Within PBE, a sheet of Sb2S3 (+1% biaxial strain in its plane) is found to have an energy relative to the unstrained cell of 0.459 meV/atom and a mean in-plane stress, positive in tension of 0.472 N/m. AgAu₂Sn intermetallic [Pmm2, No. 25] (+2.4% [010] uniaxial strain) was studied in LDA (remark: doubtful: the k-mesh, or the interpolation on it, may be too coarse), where its energy relative to the unstrained cell equals 2.297 meV/atom and its uniaxial stress, positive in tension equals 1.135 GPa. lanthanum zirconium oxide (La₄Zr₃O₁₂) [R-3, No. 148] ((0001)-plane biaxial strain: +1%) was studied in MACE-MPA-0 (machine-learned potential), where its energy relative to the unstrained cell equals 2.701 meV/atom and its mean in-plane stress, positive in tension equals 3.062 GPa. Within LAK, W₇Nb intermetallic [P-4m2, No. 115] (+0.8% [100] uniaxial strain) is found to have an energy relative to the unstrained cell of 1.492 meV/atom and a uniaxial stress, positive in tension of 3.736 GPa.